Task: estimate the ωB97M-V/SMD//B3LYP-D4 result for the aqueous cleavage of the Si-C bond of SiF3-C≡CH (a cluster model of a low-k film, as made or after a plasma) by OH⁻ (associative attack at 1 molar etchant, with 3 more water molecules included explicitly) (remark: this method missed its lab check).
Answer: electronic energy ΔE of the prereaction complex referenced to the free reactants -19.8 kJ mol⁻¹, relative electronic energy of the first intermediate (adduct, separated reactants = 0) -161.4 kJ mol⁻¹, Eel(TS2, Si–C cleavage) − Eel(separated reactants) -72.8 kJ mol⁻¹, ΔEel(separated reactants → IM2, bond broken and new group on the central atom) -77.4 kJ mol⁻¹, electronic energy of the third transition state (2 hydrogen transfers) with respect to the isolated reactants -72.3 kJ mol⁻¹ and ΔEel(separated reactants → product complex) -214.3 kJ mol⁻¹

Q: What does ωB97M-V/SMD//B3LYP-D4 give for the oxidation of the Si-C bond of the cluster Si(OH)₂F-CH₂SiH₃, modelling SiC or SiCO, by aqueous CH₃COOOH (1 M etchant, +3 explicit H2O, multi-step oxidation) (remark: this method missed its lab check)?
A: The electronic energy ΔE of the prereaction complex referenced to the free reactants is -45.3 kJ mol⁻¹, the electronic energy of TS1 (Si–O bond formation and H transfer) relative to the separated reactants is 3.4 kJ mol⁻¹, the E_elec rel. to isolated reactants (INT, adduct) is -12.3 kJ mol⁻¹ and the ΔEel(separated reactants → product complex) is -367.7 kJ mol⁻¹.

Q: What does ωB97M-V/SMD//B3LYP-D4 give for the HO₂⁻-mediated cleavage of the Si-N bond of the silicon nitride cluster model Si(NHSiH₃)₂(NH₂)-NHSiH₃ in water, the O-O bond of HO₂⁻ staying intact (associative attack at 1 molar etchant, with 3 more water molecules included explicitly) (remark: this method missed its lab check)?
A: The electronic energy ΔE of the prereaction complex referenced to the free reactants is -43.2 kJ mol⁻¹, the ΔE‡_el (separated reactants → TS1, Si-O bond formation) is -29.1 kJ mol⁻¹, the relative electronic energy of the first intermediate (adduct, separated reactants = 0) is -50.1 kJ mol⁻¹, the electronic energy ΔE of the second TS (transfer of H) measured from the separated reactants is -17.5 kJ mol⁻¹, the electronic energy ΔE of intermediate 2 (adduct) referenced to the free reactants is -30.1 kJ mol⁻¹ and the electronic energy of the silicon–nitrogen bond cleavage transition state (TS3) referenced to the infinitely separated reactants is -25.2 kJ mol⁻¹.

Task: estimate the ωB97M-V/SMD//B3LYP-D4 result for the aqueous oxidation of the Si-Si bond of SiH(OSiH3)(SiH3)-SiH3 (a cluster model of silicon's native oxide) by H2SO5 (+3 explicit H2O, [preassociated etchant] = 1 M, stepwise oxidation) (remark: this method missed its lab check).
Answer: electronic energy ΔE of the prereaction complex referenced to the free reactants -26.4 kJ mol⁻¹, electronic energy of TS1 (Si–O bond formation and H transfer) relative to the separated reactants 56.3 kJ mol⁻¹, E_elec rel. to isolated reactants (INT, adduct) 34.1 kJ mol⁻¹, ZPE-uncorrected electronic energy of TS2 relative to separated reactants, Si-O forming, Si-Si and O-O breaking plus H transfer 56.0 kJ mol⁻¹ and ΔEel(separated reactants → product complex) -571.5 kJ mol⁻¹

Q: What does ωB97M-V/SMD//B3LYP-D4 give for H₂O₂ oxidation of the Si–H bond in Si(OSiH₃)(SiH₃)₂-H in water in the presence of NH₃ (cluster model of native oxide on Si) (+3 explicit H2O, [preassociated etchant] = 1 M, stepwise oxidation) (remark: this method missed its lab check)?
A: The electronic energy ΔE of the prereaction complex referenced to the free reactants is -28.9 kJ mol⁻¹, the electronic energy of TS1 (Si–O bond formation and H transfer) relative to the separated reactants is -18.2 kJ mol⁻¹, the E_elec rel. to isolated reactants (INT, adduct) is -45.4 kJ mol⁻¹ and the ΔEel(separated reactants → product complex) is -482.7 kJ mol⁻¹.

Q: What does ωB97M-V/SMD//B3LYP-D4 give for the wet-etch step in which aqueous H₃O⁺ cleaves the Si-Si bond of the Si cluster model SiH(OH)₂-SiH₃ by acid hydrolysis (with 3 extra water molecules treated explicitly, 1 mol L⁻¹ etchant, direct pathway involving no adduct) (remark: this method missed its lab check; probably too high, as the hydronium must stay beside the bond)?
A: The electronic energy ΔE of the prereaction complex referenced to the free reactants is -34.7 kJ mol⁻¹, the electronic energy of the transition state relative to the separated reactants (Si-O forms, Si-Si breaks and 3 H transfers) is 77.2 kJ/mol and the ΔEel(separated reactants → product complex) is -138.0 kJ mol⁻¹.

Task: estimate the ωB97M-V/SMD//B3LYP-D4 result for Si-H bond breaking by aqueous OH⁻ etchant on silicon (Si(SiH₃)₃-H cluster model) (associative attack at 1 molar etchant, with 4 more water molecules included explicitly) (remark: this method missed its lab check).
Answer: electronic energy ΔE of the prereaction complex referenced to the free reactants -24.5 kJ mol⁻¹, ΔE‡_el (separated reactants → TS1, Si-O bond formation) -12.8 kJ mol⁻¹, E_elec rel. to isolated reactants (INT, adduct) -25.1 kJ mol⁻¹, ΔE‡_elec (separated reactants → TS2, Si–H bond rupture with H transfer) 24.1 kJ mol⁻¹ and ΔEel(separated reactants → product complex) -81.0 kJ mol⁻¹